DFT results

r2SCAN+rVV10 predicts that fcc Ac (100) grown on cubic LiCl (100) (remark: this method failed a lab check: work of separation) has an interfacial work of separation of 0.326 J/m2.
r2SCAN+rVV10 predicts that hexagonal Sr (0001) grown on cubic SrO (100) (remark: this method failed a lab check: work of separation) has an interfacial work of separation of 0.459 J/m2.
r2SCAN+rVV10 gives cubic InAs (110) grown on hexagonal MoTe2 (0001) an interfacial work of separation of 0.269 J/m2, a shortest interfacial contact distance of 3.51 Å and a potential step due to the interface dipole of 0.134 eV.
r2SCAN+rVV10 predicts that hexagonal Ti (0001) grown on hexagonal MoSe2 (0001), fit 2 has a shortest interfacial contact distance of 2.53 Å and a potential step due to the interface dipole of 0.123 eV.
r2SCAN+rVV10 gives D88 Ti5Si3 (10-10) grown on half-Heusler NbFeSb (110) a shortest interfacial contact distance of 2.27 Å and a potential step due to the interface dipole of 0.788 eV.
In the lab, AlN (P63mc) shows a density of 3.26 g/cm³ (2H) and a cohesive energy of 5.76 eV per atom (heats of formation). r2SCAN+rVV10 gives wurtzite AlN (space group P63mc) a ρ of 3.29 g cm⁻³, an energy relative to competing phases of -1665 meV per atom and an energy of cohesion of 5.96 eV atom⁻¹.
r2SCAN+rVV10 predicts that AlB2-type YSi2 (10-10) grown on tetragonal BiOF (001) (remark: this method failed a lab check: work of separation) has an interfacial work of separation of 0.559 J/m2.
r2SCAN+rVV10 with HSE06 band edges gives HfSe2 monolayer in contact with PdBi2 (remark: this method failed a lab check: a barrier's change between two contacts, against spectra) a Schottky barrier Φ_n of 0.204 eV and a Schottky barrier Φ_p of 0.932 eV.